thermal ALD of RuAl on Al/Ru-terminated RuAl(110) from Ru(chd)(CO)3, then Al(CH3CH(CH2)CH3)3, doses: 10 Pa for 2 s then 100 Pa for 10 s, with 5 s purges, chd: 1,3-cyclohexadiene
functional: a mean-field microkinetic model on optB88-vdW//rev-vdW-DF2 (worse than guessing on published processes)
remark: this model missed its lab check; growth from the precursor alone may be false; the model has no sink for the precursor's carbon, so any that stays limits growth; no growth of RuAl, with solid C favoured; that may be false, as this functional puts deposition too far uphill
net Al growth per cycle (100 °C): 0.012 atoms/nm²
net Ru growth per cycle (100 °C): 0.0085 atoms/nm²
net Al growth per cycle (400 °C): 0.00 atoms/nm²
net Ru growth per cycle (400 °C): 0.00 atoms/nm²